Computed values

Calculations on MnP-type NiSi [Pnma] ((101) top surface, current along [010], single crystal with fully diffuse surfaces) with r²SCAN + a Boltzmann size-effect model (remark: not checked against measurements; its bulk resistivity comes from a calculation that missed its lab check) yield a thin-film resistivity at 295 K (5 nm thick) of 20.8 μΩ cm, a thin-film resistivity at 295 K (10 nm thick) of 15.4 μΩ cm and a thin-film resistivity at 295 K (20 nm thick) of 12.3 μΩ cm. With r²SCAN+rVV10, we obtain for the etch step F2(g) → F (on 1 Al) + F (on 1 N) (F2 breaking its F-F bond) on AlN(10-10) (clean surface) (cell area 0.93 nm²) (remark: not checked against measurements) a reaction energy (from the separated reactants to the product) of -6.29 eV. Calculations on a substitutional fluorine impurity at the nitrogen site (F_N) in h-BN [P63/mmc] (best-case growth conditions for incorporation, μ_F = -4.03 eV and μ_N = -2.81 eV with the elemental standard states as zero) with r²SCAN+rVV10 with HSE06 band edges (remark: an unsure finite-size correction; not checked against measurements) yield a formation energy with Fermi level at valence band top (charge +2) of 1.07 eV and a formation energy with Fermi level at valence band top (charge -2) of 15.27 eV. Calculations on a pair of neutral Y and Cs atoms in vacuum (lowest-energy state found, with respect to the isolated atoms) with scalar-relativistic ωB97M-V (remark: not checked against measurements) yield an interaction energy (2.4 Å apart) of 2.198 eV, an interaction energy (2.6 Å apart) of 1.013 eV, an interaction energy (2.8 Å apart) of 0.419 eV, an interaction energy (3 Å apart) of 0.116 eV and an interaction energy (3.25 Å apart) of -0.053 eV. With DD-RSH-CAM, we obtain for interstitial N in zinc-blende CdS [F-43m] (remark: a lower state may be missing; a charge may not be stable; a further charge may be stable; this method missed its lab check) a highest stable charge of 3 e. With rev-vdW-DF2//r²SCAN+rVV10, we obtain for an inhibitor layer of ethanol (bound by EtOH → C2H5O* + ½ H2) on bare Ru(0001) (1.57 nm² cell) (remark: r2SCAN+rVV10 missed its lab check on layers' densities and losses) a reaction energy per added molecule (from 0 to 0.6 per nm²) of -1.01 eV, a reaction energy per added molecule (from 0.6 to 1.3 per nm²) of -0.91 eV, a reaction energy per added molecule (from 1.3 to 1.9 per nm²) of -0.89 eV, a reaction energy per added molecule (from 1.9 to 2.5 per nm²) of -0.86 eV, a reaction energy per added molecule (from 2.5 to 3.8 per nm²) of -0.78 eV and a reaction energy per added molecule (from 3.8 to 4.4 per nm²) of -0.79 eV. Calculations on antipolar orthorhombic (Pbca) ZrO2 with Si on 6.25% of the cation sites (clamped to the polar phase's (001) plane at -3% biaxial strain, in its own lowest orientation, one quasi-random Zr30Si2O64 cell) with r²SCAN+rVV10 yield a mean Bader charge of Si of 3.28 e, a mean Bader charge of Zr of 2.69 e and a mean Bader charge of O of -1.36 e. With RPBE//rev-vdW-DF2, we obtain for the reaction Cu(hfac)(cod)* + O* → Cu(CF3C(O)CC(CF3)O)(cod)* + OH* on Cu(111) (cod: 1,5-cyclooctadiene, hfac: hexafluoroacetylacetonate) (remark: this method puts whole depositions too far uphill) a reaction energy (each species adsorbed separately) of 0.44 eV.